DFT results

compound  symmetry  system  theory  remark  result
tetragonal AgInSe2  -  In-site Nb, substitution level 1/8  r²SCAN+rVV10  -  net magnetic moment of the simulation cell (spin only) 1.926 μ_B; maximum local spin moment 1.249 μ_B
MoO3-II  P21/m  Mo-site Bi, 25% Bi substitution  r2SCAN  -  net magnetic moment of the simulation cell (spin only) 1 μ_B
rhombohedral LiLa2FeO6  R-3  O-site Ge, substitution level 1/24  mBEEF  not the ground state  net magnetic moment of the simulation cell (spin only) 14 μ_B; maximum local spin moment 3.244 μ_B
Ba2IrO4  P4/mmm  Cl substituting for O, 1 in 16  LDA  not the ground state; doubtful: the moment doesn't fit the electron count, so bands are partly filled on this k-mesh  net magnetic moment of the simulation cell (spin only) 10.58 μ_B; maximum local spin moment 1.493 μ_B
hexagonal W3MoS6Se2  P-6m2  neutral W vacancy defect (next to 3 S and 3 Se), calculated in a cell of 36 atoms  r²SCAN+rVV10  doubtful  net magnetic moment of the simulation cell (spin only) 0.201 μ_B; maximum local spin moment 0.052 μ_B
monoclinic Ba4Bi2O  P21/m  neutral O vacancy defect, calculated in a cell of 28 atoms  r2SCAN  -  net magnetic moment of the simulation cell (spin only) 0.001 μ_B; maximum local spin moment 0.048 μ_B
CsNaTiO3  Cmcm  Br substituting for O (6-fold site), 1 in 24  LDA  -  net magnetic moment of the simulation cell (spin only) 1 μ_B; maximum local spin moment 0.875 μ_B
post-perovskite MgGeO3  -  Ge-site In, 25% In substitution  LDA  -  net magnetic moment of the simulation cell (spin only) 1 μ_B; maximum local spin moment 0.182 μ_B
triclinic CaCuW2O8  P-1  O-site F (site 4 of 4), substitution level 1/32  r2SCAN  -  net magnetic moment of the simulation cell (spin only) 3 μ_B; maximum local spin moment 0.558 μ_B
trigonal Rb2LiCrBr6  P-3m1  Rb-site K, substitution level 1/6  r2SCAN  -  net magnetic moment of the simulation cell (spin only) 9 μ_B; maximum local spin moment 2.957 μ_B
tetragonal BaMnGa3  P4/mmm  Ga-site Al, substitution level 1/18  r2SCAN  -  net magnetic moment of the simulation cell (spin only) 0.000 μ_B; maximum local spin moment 2.639 μ_B
cubic HfCrRuAl  F-43m  neutral Ru vacancy defect, calculated in a cell of 32 atoms  TM  -  net magnetic moment of the simulation cell (spin only) 26 μ_B; maximum local spin moment 3.106 μ_B
tetragonal LiYB4H16  P-42m  neutral B vacancy defect, calculated in a cell of 44 atoms  rev-vdW-DF2  -  net magnetic moment of the simulation cell (spin only) 1 μ_B; maximum local spin moment 0.355 μ_B
H4CuBO4Cl  P4/n  neutral Cl-on-Cu antisite, 44-atom cell  r2SCAN  doubtful  net magnetic moment of the simulation cell (spin only) 4 μ_B
SnSi6  Cm  neutral Sn vacancy (site 1 of 2), 42-atom cell  vdW-DF2  doubtful  net magnetic moment of the simulation cell (spin only) 0.295 μ_B; maximum local spin moment 0.056 μ_B
tetragonal Ba2OTe  P4/nmm  Te-site Sb, 25% Sb substitution  DD-RSH-CAM  -  net magnetic moment of the simulation cell (spin only) 1 μ_B
SrPdBi2O6  R3  Te substituting for Bi (site 2 of 2), 1 in 8  PBEsol  -  net magnetic moment of the simulation cell (spin only) 1 μ_B; maximum local spin moment 0.512 μ_B
trigonal KPbIrH6  P3m1  Ir-site Sn, 12.5% Sn substitution  optB86b-vdW  doubtful  net magnetic moment of the simulation cell (spin only) 0.494 μ_B; maximum local spin moment 0.115 μ_B
CaSiF6  Fm-3m  neutral Si vacancy, 32-atom cell  PBEsol  -  net magnetic moment of the simulation cell (spin only) 4 μ_B; maximum local spin moment 0.653 μ_B
V2CdBr6  -  neutral Br vacancy defect (next to 3 V) in a sheet, calculated in a cell of 27 atoms  LDA  not the ground state  net magnetic moment of the simulation cell (spin only) 19 μ_B; maximum local spin moment 3.068 μ_B
monoclinic In4Ga3P3As4  Cm  neutral P-on-Ga antisite (site 1 of 3), calculated in a cell of 42 atoms  N12  doubtful  net magnetic moment of the simulation cell (spin only) 0.168 μ_B; maximum local spin moment 0.021 μ_B
monoclinic SiWO5  C2/c  Si-site In, substitution level 1/4  TASK  -  net magnetic moment of the simulation cell (spin only) 1 μ_B; maximum local spin moment 0.121 μ_B
tetragonal Ba2TiRuO6  I4/mmm  Ba-site La, substitution level 1/6  HISS  -  net magnetic moment of the simulation cell (spin only) 5 μ_B; maximum local spin moment 1.324 μ_B
orthorhombic Li7AuN2  Cmmm  N-site C, substitution level 1/12  mBEEF  -  net magnetic moment of the simulation cell (spin only) 1 μ_B; maximum local spin moment 0.420 μ_B
pyrite-type SiN2  -  Si-site W, substitution level 1/16  r²SCAN+D3(BJ)-ATM  -  net magnetic moment of the simulation cell (spin only) 2 μ_B; maximum local spin moment 1.070 μ_B
tetragonal WO3  P4/ncc  W-site Pd, substitution level 1/8  r2SCAN  -  net magnetic moment of the simulation cell (spin only) 2 μ_B; maximum local spin moment 0.872 μ_B
orthorhombic SnSiO4  Cmmm  Sn-site vanadium, substitution level 1/4  mBJ  -  net magnetic moment of the simulation cell (spin only) 1 μ_B; maximum local spin moment 0.908 μ_B
tetragonal Zn2TiO4  P4322  O-site P (next to 1 Ti and 3 Zn), substitution level 1/16  PBEsol  doubtful  net magnetic moment of the simulation cell (spin only) 0.500 μ_B; maximum local spin moment 0.162 μ_B
Sr3V2O8  R-3m  Ga substituting for V, 1 in 4  PBEsol+U  doubtful: the moment doesn't fit the electron count, so bands are partly filled on this k-mesh  net magnetic moment of the simulation cell (spin only) 0.749 μ_B; maximum local spin moment 0.260 μ_B
rutile SnO2  P42/mnm  P substituting for O, 6.25% P  r²SCAN+D3(BJ)-ATM  -  net magnetic moment of the simulation cell (spin only) 1 μ_B; maximum local spin moment 0.522 μ_B
perovskite ZnGeO3  Pnma  Ge-site Ag, substitution level 1/8  r²SCAN+D3(BJ)  -  net magnetic moment of the simulation cell (spin only) 1 μ_B; maximum local spin moment 0.324 μ_B
zircon GdVO4  -  Gd-site Lu, substitution level 1/6  PBEsol  -  net magnetic moment of the simulation cell (spin only) 35 μ_B; maximum local spin moment 6.874 μ_B